DFT results

compound, space group, system, functional, remark, result
α-V2O5, -, -, PBEsol+DMFT, -, largest persistent d-electron local moment in the paramagnet 0.051 μ_B; largest instantaneous d-shell moment m_inst 1.463 μ_B
Mn4Fe2GaSn, Pmmm, -, PBEsol+DMFT, -, largest persistent d-electron local moment in the paramagnet 2.562 μ_B; largest instantaneous d-shell moment m_inst 2.987 μ_B
Ni2MnGa, I4/mmm, at a pressure of 5 GPa, PBEsol+DMFT, -, largest persistent d-electron local moment in the paramagnet 3.280 μ_B; largest instantaneous d-shell moment m_inst 3.482 μ_B
Mn4SnC2As, P-6m2, -, PBEsol+DMFT, not the ground state, largest persistent d-electron local moment in the paramagnet 1.407 μ_B; largest instantaneous d-shell moment m_inst 2.303 μ_B; effective mass enhancement 2.948
Zr3Ti3Sn2, P-6m2, -, PBEsol+DMFT, -, largest persistent d-electron local moment in the paramagnet 0.308 μ_B; largest instantaneous d-shell moment m_inst 1.690 μ_B; effective mass enhancement 1.214
Ru5Cu2Ni, R-3m, -, PBEsol+DMFT, -, largest persistent d-electron local moment in the paramagnet 0.558 μ_B; largest instantaneous d-shell moment m_inst 1.689 μ_B; effective mass enhancement 1.442
HfMoVTe6, P3m1, -, PBEsol+DMFT, -, largest persistent d-electron local moment in the paramagnet 1.358 μ_B; largest instantaneous d-shell moment m_inst 2.268 μ_B; effective mass enhancement 1.833
La3RuPb, Pm-3m, -, PBEsol+DMFT, -, largest persistent d-electron local moment in the paramagnet 0.037 μ_B; largest instantaneous d-shell moment m_inst 1.437 μ_B; effective mass enhancement 1.013
Co2Al3, P-3m1, -, PBEsol+DMFT, -, largest persistent d-electron local moment in the paramagnet 0.178 μ_B; largest instantaneous d-shell moment m_inst 1.333 μ_B; effective mass enhancement 1.340
Ca2LuRuO6, P4/mmm, -, PBEsol+DMFT, -, largest persistent d-electron local moment in the paramagnet 2.235 μ_B; largest instantaneous d-shell moment m_inst 2.579 μ_B
HfTi2SnS8, P3m1, -, PBEsol+DMFT, -, largest persistent d-electron local moment in the paramagnet 0.000 μ_B; largest instantaneous d-shell moment m_inst 1.421 μ_B
AgMn2GaTe4, I-42m, -, PBEsol+DMFT, not the ground state, largest persistent d-electron local moment in the paramagnet 4.267 μ_B; largest instantaneous d-shell moment m_inst 4.323 μ_B
PdS2, Pnnm, ε_biax = +2.4% in the (100) plane, PBEsol+DMFT, -, largest persistent d-electron local moment in the paramagnet 0.119 μ_B; largest instantaneous d-shell moment m_inst 0.911 μ_B; effective mass enhancement 1.157
TiIrSi, P-62m, -, PBEsol+DMFT, -, largest persistent d-electron local moment in the paramagnet 0.124 μ_B; largest instantaneous d-shell moment m_inst 1.591 μ_B; effective mass enhancement 1.128
Cu3AlS4, I-42m, -, PBEsol+DMFT, -, largest persistent d-electron local moment in the paramagnet 0.035 μ_B; largest instantaneous d-shell moment m_inst 0.486 μ_B; effective mass enhancement 1.033
MnCr6Ga6, Immm, -, PBEsol+DMFT, -, largest persistent d-electron local moment in the paramagnet 3.549 μ_B; largest instantaneous d-shell moment m_inst 3.703 μ_B
Hf4FeCu3, Pmmm, -, PBEsol+DMFT, -, largest persistent d-electron local moment in the paramagnet 0.276 μ_B; largest instantaneous d-shell moment m_inst 1.702 μ_B; effective mass enhancement 1.081
L12 SnNi3, Pm-3m, -, PBEsol+DMFT, -, largest persistent d-electron local moment in the paramagnet 0.088 μ_B; largest instantaneous d-shell moment m_inst 0.984 μ_B; effective mass enhancement 1.589
Pd7Pb, Fm-3m, -, PBEsol+DMFT, -, largest persistent d-electron local moment in the paramagnet 0.082 μ_B; largest instantaneous d-shell moment m_inst 0.711 μ_B; effective mass enhancement 1.145
YRu3AlSn, P6/mmm, -, PBEsol+DMFT, -, largest persistent d-electron local moment in the paramagnet 0.272 μ_B; largest instantaneous d-shell moment m_inst 1.507 μ_B; effective mass enhancement 1.331
SrCaCoMoO6, P4/n, -, PBEsol+DMFT, -, largest persistent d-electron local moment in the paramagnet 2.790 μ_B; largest instantaneous d-shell moment m_inst 2.838 μ_B
infinite-layer SrCuO2, P4/mmm, -1.5% uniaxial strain along [001], PBEsol+DMFT, -, largest persistent d-electron local moment in the paramagnet 0.167 μ_B; largest instantaneous d-shell moment m_inst 0.750 μ_B; effective mass enhancement 1.603
MnCuSi2, P21, -, PBEsol+DMFT, -, largest persistent d-electron local moment in the paramagnet 0.079 μ_B; largest instantaneous d-shell moment m_inst 1.805 μ_B; effective mass enhancement 1.256
AlCoF6, R-3, -, PBEsol+DMFT, -, largest persistent d-electron local moment in the paramagnet 3.820 μ_B; largest instantaneous d-shell moment m_inst 3.841 μ_B